{"compound": "bare RuAl(110) surface", "system": "surface Ru atom (bonded to 6 Al and 4 Ru, and to 3 C and Ru of the adsorbate; 0.4 Å above the adsorbate-free surface's top heavy atom) beside reacted (benzene)(1,3-cyclohexadiene)ruthenium (split into C12H13Ru (on Al and Ru) and H (on Ru)), coverage 1.00 per nm²", "method": "RPBE ΔSCF on r2SCAN+rVV10 geometries", "remark": "its lab check passed, but had no case like this; its calibration, in a metal, may not carry over; other products may be lower", "E_B(Ru 3d5/2) (E_F = 0, calibrated to one experimental line) [eV]": 279.36}
{"compound": "(2×2)-O_hcp/Ru(0001) at θ_O = 0.25", "system": "surface Ru atom (bonded to 9 Ru, and to N of the adsorbate; 1.1 Å below the adsorbate-free surface's top heavy atom; one of 2 alike) beside intact adsorbed Sn(NMe2)4, coverage 0.99 per nm²", "method": "PBEsol ΔSCF on r2SCAN+rVV10 geometries", "remark": "its lab check passed, but had no case like this; at best metastable, as a reacted form is lower; a bond of the surface opens", "E_B(Ru 3d5/2) (E_F = 0, calibrated to one experimental line) [eV]": 279.82, "E_B(Ru 3d5/2) − E_B(substrate Ru 3d5/2) [eV]": -0.17}